We ran DFT (r2SCAN) on Cl diffusing interstitially in TiSi2 (titanium disilicide) (Cmcm) (on the way Cl takes a site of Si and pushes that atom out) (remark: not checked against measurements; one hop wasn't confirmed by a DFT saddle, so a barrier may be higher; reaching this path from the most stable site may cost more) and found that its activation energy for migration in the (010) plane neglecting zero-point energy is 0.92 eV and its (010) in-plane migration barrier with zero-point correction is 0.88 eV. We ran DFT-PBEsol on the band of the umbrella of CH3 bonded to Ga (2 modes per cell) at the reacting site after the step GaMe3 → GaMe2* + Me* on clean Ir(111) (1.0 nm² cell) (remark: not checked against measurements; the product may have lower forms) and found that its IR intensity per cell from the dynamic dipole normal to the surface is 4.7 km/mol. When the reaction CH3CH2CH2C* → CH3CH2CHC* + H* on Al/Cu-terminated η2-CuAl(001) (axes b < c < a) is calculated with harmonic transition-state theory on RPBE//rev-vdW-DF2, the lg(k_fwd/s⁻¹) at 200 °C is 2.3, the lg(k_fwd/s⁻¹) at 300 °C is 4.2, the lg(k_fwd/s⁻¹) at 400 °C is 5.5 and the log₁₀(k_−1/s⁻¹), reverse step, per site with θ = 1 for each reacting adsorbate, T = 300 °C is 8.4. When the reaction Si-C + CH3OH → Si-OCH3 + H-C of one molecule with one Si-C bond in amorphous SiBCN with 8 at.% H (Si28B24N54C8H10 model) (at one 1.82 Å bond picked for a low transition state, with the attacked Si bonded to 3 N and 1 C, and the leaving C to 1 B and 2 Si at angles of 106° and 133° to the bond, in the product) is calculated with r2SCAN+rVV10 (remark: the glass is a bond-switching model; other bonds change too; the attacked bond doesn't fully break), the distance of the departing carbon atom from the attacked silicon atom is 2.00 Å, the Si(attacked)–O(molecule) distance is 1.76 Å, the distance between the O of the molecule and the transferred H is 2.32 Å and the interatomic distance between the departing C and the migrating H is 1.11 Å.